- amorphous InGaZnO4 (cooled at 270 K/ps), O atom (bonded to 2 Ga and 1 Zn; 3.98 Å from the defect) at interstitial H (charge -1; as a hydroxyl; nearest metals Ga at 2.2 Å, Ga at 2.3 Å, Ga at 2.6 Å, Zn at 2.7 Å and Ga at 2.8 Å): HSE06 on r²SCAN geometries (remark: such values missed their lab check; a learned potential made the glass; metals trap two of the electrons, and in HSE06 such forms are almost never as stable as charge +1; includes a lasting rearrangement of the glass) C_Q (e²qQ/h) of ¹⁷O 5.14 MHz